Calculated properties

Calculations on Zn substituting for Al (site 3 of 4) in Ti2TaAl9 [P-1] (1 in 18) with DFT-PBEsol yield a density of states within about 0.4 eV of the Fermi level of 0.394 states/eV per atom. Calculations on Sr substituting for Ba (14-fold site) in Ba5Ga5Sn [P-6m2] (1 in 15) with DFT-r2SCAN yield a density of states within about 0.4 eV of the Fermi level of 0.363 states/eV per atom. Calculations on C substituting for O (6-fold site) in Cu2 O3 Sr1 [Cmmm, No. 65] (5.56% C-doped) with AM05 yield a density of states within about 0.4 eV of the Fermi level of 0.397 states/eV per atom. With DFT-PBEsol, we obtain for Al25 Sc2 Ti9 [C2, No. 5] (dopants far apart) a density of states within about 0.4 eV of the Fermi level of 0.572 states/eV per atom and an interaction energy of the pair (negative for attraction) of 0.591 eV. With HSEsol, we obtain for Au1 In5 La1 [P4/mmm, No. 123] a density of states within about 0.4 eV of the Fermi level of 0.375 states/eV per atom. With DFT-r2SCAN, we obtain for a neutral S vacancy (site 1 of 4) in Mo3 S4 Se4 Ti1 [P3m1, No. 156] (supercell size: 36 atoms) a density of states within about 0.4 eV of the Fermi level of 0.207 states/eV per atom. Calculations on a neutral Cu vacancy in C1 Cu1 Mn1 Y2 [P4/mmm, No. 123] (supercell size: 30 atoms) with DFT-r2SCAN (remark: not the ground state) yield a density of states within about 0.4 eV of the Fermi level of 0.560 states/eV per atom, a spin polarisation near the Fermi level of -15.65 %, a net spin moment of the cell of 16.33 μB and a largest spin moment on one atom of 3.105 μB. Calculations on Te substituting for Sb in enargite-type Cu3SbS4 (1 in every 4 substituted) with DFT-r2SCAN yield a density of states within about 0.4 eV of the Fermi level of 0.316 states/eV per atom. With r2SCAN+SOC, we obtain for Ta substituting for Sc (site 2 of 2) in MgSc4In3 [Pmma] (1 in 16) a density of states within about 0.4 eV of the Fermi level of 0.740 states/eV per atom. With DFT-HSE06, we obtain for a neutral Y vacancy in YSc4 [I4/mmm] (25-atom cell) a density of states within about 0.4 eV of the Fermi level of 1.424 states/eV per atom. Calculations on I substituting for Se in Cu3 P1 Se4 [P-43m, No. 215] (1 in every 16 substituted) with DFT (LDA) yield a density of states within about 0.4 eV of the Fermi level of 0.400 states/eV per atom. Calculations on Mn substituting for Nb in 2H-NbS2 (1 in every 8 substituted) with DFT-HSE06 (remark: doubtful: the cells may be in different spin or electronic states, so their differences needn't come from the stated change) yield a density of states within about 0.4 eV of the Fermi level of 0.227 states/eV per atom, a spin polarisation near the Fermi level of -61.72 % and a net spin moment of the cell of 3.735 μB. With rVV10, we obtain for Se5 Ta1 Te1 Zr2 [P1, No. 1] a density of states within about 0.4 eV of the Fermi level of 0.397 states/eV per atom. With r2SCAN+rVV10, we obtain for Al2B5N5As2 [R3m] a density of states within about 0.4 eV of the Fermi level of 0.091 states/eV per atom. With MS-PBEl, we obtain for Hg substituting for Al (8-fold site) in Rh2PdAl3 [P4/mmm] (16.7% Hg) a density of states within about 0.4 eV of the Fermi level of 0.305 states/eV per atom. Calculations on As substituting for Ge in Ge1 Hf1 [Fm-3m, No. 225] (1 in every 16 substituted) with N12 yield a density of states within about 0.4 eV of the Fermi level of 0.289 states/eV per atom. Calculations on Ga substituting for Sn in In1 Sb1 Sn1 [P3m1, No. 156] (25% Ga-doped) with DFT-r2SCAN yield a density of states within about 0.4 eV of the Fermi level of 0.355 states/eV per atom. With DFT-r2SCAN, we obtain for Mo substituting for Ta (site 1 of 3) in TiTa3Nb2C3 [P3m1] (1 in 12) a density of states within about 0.4 eV of the Fermi level of 0.436 states/eV per atom. With DFT-HSE06, we obtain for Y substituting for Sr in Al9 Ca1 Sr2 [R-3m, No. 166] (1 in every 8 substituted) a density of states within about 0.4 eV of the Fermi level of 0.349 states/eV per atom. With WC, we obtain for Pt9CuIn2 [P4/mmm] a density of states within about 0.4 eV of the Fermi level of 0.835 states/eV per atom. With SCAN+rVV10, we obtain for 4Hb-TaSe2 [P63/mmc, No. 194] a density of states within about 0.4 eV of the Fermi level of 0.522 states/eV per atom. Calculations on Ru substituting for Ta in Ta2PdS6 [C2/m] (1 in 6) with r2SCAN+D3(BJ)+SOC yield a density of states within about 0.4 eV of the Fermi level of 0.173 states/eV per atom. With DFT-r2SCAN, we obtain for Cs substituting for Ba in Ba1 Ge2 Sn2 [I4/mmm, No. 139] (1 in every 5 substituted) a density of states within about 0.4 eV of the Fermi level of 0.354 states/eV per atom. With DFT-PBEsol, we obtain for a neutral Al-on-Au antisite (next to 4 Al and 8 Pd) in Pd4Au3Al [I4/mmm] (32-atom cell) a density of states within about 0.4 eV of the Fermi level of 0.299 states/eV per atom. Calculations on Nb substituting for Hf (10-fold site) in Hf3 In4 [P4/mbm, No. 127] (1 in every 12 substituted) with DFT-r2SCAN yield a density of states within about 0.4 eV of the Fermi level of 0.670 states/eV per atom. With DFT-PBEsol, we obtain for a neutral Tc interstitial in Rb2TcF6 [P-3m1] (27-atom cell) (remark: doubtful: the average over energy may be far from the value at the Fermi level itself, and can even change the other way) a density of states within about 0.4 eV of the Fermi level of 0.494 states/eV per atom. With DFT-r2SCAN, we obtain for W substituting for Mo in A15 Mo3Ge [Pm-3n, No. 223] (1 in every 24 substituted) a density of states within about 0.4 eV of the Fermi level of 0.481 states/eV per atom. Calculations on Nb1 Pd12 Ta1 Zn2 [I4/mmm, No. 139] with r2SCAN+SOC yield a density of states within about 0.4 eV of the Fermi level of 0.435 states/eV per atom. Calculations on Sb substituting for Te (6-fold site) in Bi2Te3-type In2Te3 [R-3m] (1 in 21) with r2SCAN+D3(BJ) yield a density of states within about 0.4 eV of the Fermi level of 0.338 states/eV per atom. Calculations on C substituting for N (site 1 of 8) in ordered Zr0.5Ti0.5N [P4mm, No. 99] (6.25% C-doped) with r2SCAN+D3(BJ)-ATM yield a density of states within about 0.4 eV of the Fermi level of 0.390 states/eV per atom. Calculations on neutral P on the Co site in Co1 P1 Rh1 [P4/nmm, No. 129] (supercell size: 24 atoms) with SOGGA yield a density of states within about 0.4 eV of the Fermi level of 0.554 states/eV per atom. With DFT-HSE06, we obtain for Hf1 N7 Zr6 [I4/mmm, No. 139] a density of states within about 0.4 eV of the Fermi level of 0.274 states/eV per atom.